G0W0@ωB97X-D3(BJ)//ωB97X-D3(BJ) gives gaseous SiCl3(dmp) (name: trichloro(3-dimethylaminopropyl)silane) a BE of occupied level 7 (levels counted from the highest, degeneracies grouped) of 12.4 eV, a BE of occupied level 8 (levels counted from the highest, degeneracies grouped) of 13.2 eV, a BE of occupied level 9 (levels counted from the highest, degeneracies grouped) of 13.7 eV, a BE of occupied level 10 (levels counted from the highest, degeneracies grouped) of 14.2 eV, a BE of occupied level 11 (levels counted from the highest, degeneracies grouped) of 14.2 eV and a BE of occupied level 12 (levels counted from the highest, degeneracies grouped) of 14.9 eV.

G0W0@ωB97X-D3(BJ)//ωB97X-D3(BJ) gives gaseous SeO2Br (name: bromodioxoselenium) (remark: not checked against measurements) a BE of occupied level 7 (levels counted from the highest, degeneracies grouped) of 12.6 eV, a BE of occupied level 8 (levels counted from the highest, degeneracies grouped) of 12.6 eV, a BE of occupied level 9 (levels counted from the highest, degeneracies grouped) of 13.0 eV, a BE of occupied level 10 (levels counted from the highest, degeneracies grouped) of 15.1 eV, a BE of occupied level 11 (levels counted from the highest, degeneracies grouped) of 15.4 eV and a BE of occupied level 12 (levels counted from the highest, degeneracies grouped) of 15.8 eV.

G0W0@ωB97X-D3(BJ)//ωB97X-D3(BJ) gives gaseous RhOF (name: fluorooxorhodium) (remark: not checked against measurements) a BE of occupied level 7 (levels counted from the highest, degeneracies grouped) of 13.6 eV, a BE of occupied level 8 (levels counted from the highest, degeneracies grouped) of 13.9 eV, a BE of occupied level 9 (levels counted from the highest, degeneracies grouped) of 15.5 eV, a BE of occupied level 10 (levels counted from the highest, degeneracies grouped) of 15.6 eV, a BE of occupied level 11 (levels counted from the highest, degeneracies grouped) of 16.1 eV and a BE of occupied level 12 (levels counted from the highest, degeneracies grouped) of 28.3 eV.

G0W0@ωB97X-D3(BJ)//ωB97X-D3(BJ) gives gaseous GeF4(NMe3) (name: tetrafluoro(trimethylamine)germanium) a BE of occupied level 7 (levels counted from the highest, degeneracies grouped) of 15.0 eV, a BE of occupied level 8 (levels counted from the highest, degeneracies grouped) of 15.6 eV, a BE of occupied level 9 (levels counted from the highest, degeneracies grouped) of 15.7 eV, a BE of occupied level 10 (levels counted from the highest, degeneracies grouped) of 16.8 eV, a BE of occupied level 11 (levels counted from the highest, degeneracies grouped) of 17.4 eV and a BE of occupied level 12 (levels counted from the highest, degeneracies grouped) of 18.1 eV.

G0W0@ωB97X-D3(BJ)//ωB97X-D3(BJ) predicts that gaseous Si(NEt2)(OMe)3 (name: (diethylamino)trimethoxysilane) has a BE of occupied level 7 (levels counted from the highest, degeneracies grouped) of 12.3 eV, a BE of occupied level 8 (levels counted from the highest, degeneracies grouped) of 12.3 eV, a BE of occupied level 9 (levels counted from the highest, degeneracies grouped) of 13.0 eV, a BE of occupied level 10 (levels counted from the highest, degeneracies grouped) of 13.1 eV, a BE of occupied level 11 (levels counted from the highest, degeneracies grouped) of 13.4 eV and a BE of occupied level 12 (levels counted from the highest, degeneracies grouped) of 14.0 eV.

G0W0@ωB97X-D3(BJ)//ωB97X-D3(BJ) predicts that gaseous SiH2Br (name: bromosilyl radical) (remark: not checked against measurements) has a BE of occupied level 7 (levels counted from the highest, degeneracies grouped) of 13.4 eV, a BE of occupied level 8 (levels counted from the highest, degeneracies grouped) of 13.7 eV, a BE of occupied level 9 (levels counted from the highest, degeneracies grouped) of 17.4 eV, a BE of occupied level 10 (levels counted from the highest, degeneracies grouped) of 18.1 eV and a BE of occupied level 11 (levels counted from the highest, degeneracies grouped) of 24.6 eV.

G0W0@ωB97X-D3(BJ)//ωB97X-D3(BJ) gives gaseous W(CO)4 (name: tetracarbonyltungsten) (remark: not checked against measurements) a BE of occupied level 7 (levels counted from the highest, degeneracies grouped) of 15.8 eV, a BE of occupied level 8 (levels counted from the highest, degeneracies grouped) of 16.2 eV, a BE of occupied level 9 (levels counted from the highest, degeneracies grouped) of 18.1 eV, a BE of occupied level 10 (levels counted from the highest, degeneracies grouped) of 18.7 eV, a BE of occupied level 11 (levels counted from the highest, degeneracies grouped) of 19.1 eV and a BE of occupied level 12 (levels counted from the highest, degeneracies grouped) of 33.6 eV.

G0W0@ωB97X-D3(BJ)//ωB97X-D3(BJ) predicts that gaseous SiCl3(O2CH) (name: trichloro(formato)silane) has a BE of occupied level 7 (levels counted from the highest, degeneracies grouped) of 13.4 eV, a BE of occupied level 8 (levels counted from the highest, degeneracies grouped) of 14.4 eV, a BE of occupied level 9 (levels counted from the highest, degeneracies grouped) of 15.2 eV, a BE of occupied level 10 (levels counted from the highest, degeneracies grouped) of 16.6 eV, a BE of occupied level 11 (levels counted from the highest, degeneracies grouped) of 16.9 eV and a BE of occupied level 12 (levels counted from the highest, degeneracies grouped) of 17.8 eV.

G0W0@ωB97X-D3(BJ)//ωB97X-D3(BJ) gives gaseous Hf(OMe) (name: methoxohafnium) (remark: not checked against measurements) a BE of occupied level 7 (levels counted from the highest, degeneracies grouped) of 22.4 eV, a BE of occupied level 8 (levels counted from the highest, degeneracies grouped) of 30.5 eV and a BE of occupied level 9 (levels counted from the highest, degeneracies grouped) of 39.9 eV.

G0W0@ωB97X-D3(BJ)//ωB97X-D3(BJ) predicts that gaseous WCl4(OiPr)2 (name: tetrachlorodiisopropoxotungsten) (remark: not checked against measurements) has a BE of occupied level 7 (levels counted from the highest, degeneracies grouped) of 11.5 eV, a BE of occupied level 8 (levels counted from the highest, degeneracies grouped) of 11.6 eV, a BE of occupied level 9 (levels counted from the highest, degeneracies grouped) of 12.3 eV, a BE of occupied level 10 (levels counted from the highest, degeneracies grouped) of 12.6 eV, a BE of occupied level 11 (levels counted from the highest, degeneracies grouped) of 12.6 eV and a BE of occupied level 12 (levels counted from the highest, degeneracies grouped) of 12.9 eV.

G0W0@ωB97X-D3(BJ)//ωB97X-D3(BJ) predicts that gaseous Mo(OH)2 (name: dihydroxomolybdenum) (remark: not checked against measurements) has a BE of occupied level 7 (levels counted from the highest, degeneracies grouped) of 12.7 eV, a BE of occupied level 8 (levels counted from the highest, degeneracies grouped) of 16.1 eV, a BE of occupied level 9 (levels counted from the highest, degeneracies grouped) of 16.7 eV and a BE of occupied level 10 (levels counted from the highest, degeneracies grouped) of 29.9 eV.

G0W0@ωB97X-D3(BJ)//ωB97X-D3(BJ) predicts that gaseous CdBr (name: cadmium monobromide) (remark: not checked against measurements) has a BE of occupied level 7 (levels counted from the highest, degeneracies grouped) of 23.0 eV.

G0W0@ωB97X-D3(BJ)//ωB97X-D3(BJ) gives gaseous Hf(OMe)4(py) (name: tetramethoxo(pyridine)hafnium) (remark: not checked against measurements) a BE of occupied level 7 (levels counted from the highest, degeneracies grouped) of 11.3 eV, a BE of occupied level 8 (levels counted from the highest, degeneracies grouped) of 13.4 eV, a BE of occupied level 9 (levels counted from the highest, degeneracies grouped) of 14.1 eV, a BE of occupied level 10 (levels counted from the highest, degeneracies grouped) of 14.2 eV, a BE of occupied level 11 (levels counted from the highest, degeneracies grouped) of 14.4 eV and a BE of occupied level 12 (levels counted from the highest, degeneracies grouped) of 14.7 eV.

G0W0@ωB97X-D3(BJ)//ωB97X-D3(BJ) predicts that gaseous Fe(C6H6) (name: (benzene)iron) (remark: not checked against measurements; spin-contaminated) has a BE of occupied level 7 (levels counted from the highest, degeneracies grouped) of 10.0 eV, a BE of occupied level 8 (levels counted from the highest, degeneracies grouped) of 12.2 eV, a BE of occupied level 9 (levels counted from the highest, degeneracies grouped) of 12.8 eV, a BE of occupied level 10 (levels counted from the highest, degeneracies grouped) of 14.6 eV, a BE of occupied level 11 (levels counted from the highest, degeneracies grouped) of 14.6 eV and a BE of occupied level 12 (levels counted from the highest, degeneracies grouped) of 15.7 eV.

G0W0@ωB97X-D3(BJ)//ωB97X-D3(BJ) predicts that gaseous B(SMe)3 (name: tris(methanethiolato)borane) has a BE of occupied level 7 (levels counted from the highest, degeneracies grouped) of 14.9 eV, a BE of occupied level 8 (levels counted from the highest, degeneracies grouped) of 15.3 eV and a BE of occupied level 9 (levels counted from the highest, degeneracies grouped) of 15.8 eV.

G0W0@ωB97X-D3(BJ)//ωB97X-D3(BJ) gives gaseous RhCl(CO) (name: carbonylchlororhodium) (remark: not checked against measurements; a ground state's spin is unsure) a BE of occupied level 7 (levels counted from the highest, degeneracies grouped) of 11.7 eV, a BE of occupied level 8 (levels counted from the highest, degeneracies grouped) of 12.1 eV, a BE of occupied level 9 (levels counted from the highest, degeneracies grouped) of 12.3 eV, a BE of occupied level 10 (levels counted from the highest, degeneracies grouped) of 12.5 eV, a BE of occupied level 11 (levels counted from the highest, degeneracies grouped) of 17.1 eV and a BE of occupied level 12 (levels counted from the highest, degeneracies grouped) of 20.1 eV.

G0W0@ωB97X-D3(BJ)//ωB97X-D3(BJ) predicts that gaseous BHCl2 (name: dichloroborane) (remark: not checked against measurements) has a BE of occupied level 7 (levels counted from the highest, degeneracies grouped) of 25.8 eV and a BE of occupied level 8 (levels counted from the highest, degeneracies grouped) of 26.7 eV.

G0W0@ωB97X-D3(BJ)//ωB97X-D3(BJ) gives gaseous CF3CH2CHF2 (name: 1,1,1,3,3-pentafluoropropane) a BE of occupied level 7 (levels counted from the highest, degeneracies grouped) of 16.6 eV, a BE of occupied level 8 (levels counted from the highest, degeneracies grouped) of 17.3 eV, a BE of occupied level 9 (levels counted from the highest, degeneracies grouped) of 18.0 eV, a BE of occupied level 10 (levels counted from the highest, degeneracies grouped) of 19.1 eV and a BE of occupied level 11 (levels counted from the highest, degeneracies grouped) of 19.5 eV.

G0W0@ωB97X-D3(BJ)//ωB97X-D3(BJ) gives gaseous AlOF2 (name: difluorooxoaluminium) (remark: not checked against measurements) a BE of occupied level 7 (levels counted from the highest, degeneracies grouped) of 16.2 eV, a BE of occupied level 8 (levels counted from the highest, degeneracies grouped) of 16.4 eV, a BE of occupied level 9 (levels counted from the highest, degeneracies grouped) of 17.1 eV, a BE of occupied level 10 (levels counted from the highest, degeneracies grouped) of 18.0 eV, a BE of occupied level 11 (levels counted from the highest, degeneracies grouped) of 29.4 eV and a BE of occupied level 12 (levels counted from the highest, degeneracies grouped) of 31.5 eV.

G0W0@ωB97X-D3(BJ)//ωB97X-D3(BJ) predicts that gaseous CuHF (name: fluorohydridocopper) (remark: not checked against measurements) has a BE of occupied level 7 (levels counted from the highest, degeneracies grouped) of 15.2 eV, a BE of occupied level 8 (levels counted from the highest, degeneracies grouped) of 15.3 eV, a BE of occupied level 9 (levels counted from the highest, degeneracies grouped) of 15.8 eV, a BE of occupied level 10 (levels counted from the highest, degeneracies grouped) of 16.9 eV and a BE of occupied level 11 (levels counted from the highest, degeneracies grouped) of 34.5 eV.

G0W0@ωB97X-D3(BJ)//ωB97X-D3(BJ) predicts that gaseous Si(SiH3) (name: (silyl)silicon) (remark: not checked against measurements) has a BE of occupied level 7 (levels counted from the highest, degeneracies grouped) of 18.1 eV.

G0W0@ωB97X-D3(BJ)//ωB97X-D3(BJ) predicts that gaseous NiH (name: nickel monohydride) (remark: not checked against measurements) has a BE of occupied level 7 (levels counted from the highest, degeneracies grouped) of 11.4 eV and a BE of occupied level 8 (levels counted from the highest, degeneracies grouped) of 11.8 eV.

G0W0@ωB97X-D3(BJ)//ωB97X-D3(BJ) gives gaseous Si(NMe2)3(NEtMe) (name: tris(dimethylamino)(ethylmethylamino)silane) a BE of occupied level 7 (levels counted from the highest, degeneracies grouped) of 12.8 eV, a BE of occupied level 8 (levels counted from the highest, degeneracies grouped) of 13.5 eV, a BE of occupied level 9 (levels counted from the highest, degeneracies grouped) of 13.7 eV, a BE of occupied level 10 (levels counted from the highest, degeneracies grouped) of 14.1 eV, a BE of occupied level 11 (levels counted from the highest, degeneracies grouped) of 14.7 eV and a BE of occupied level 12 (levels counted from the highest, degeneracies grouped) of 15.0 eV.

G0W0@ωB97X-D3(BJ)//ωB97X-D3(BJ) gives gaseous TaH2 (name: tantalum dihydride) (remark: not checked against measurements; a ground state's spin is unsure) a BE of occupied level 7 (levels counted from the highest, degeneracies grouped) of 11.9 eV.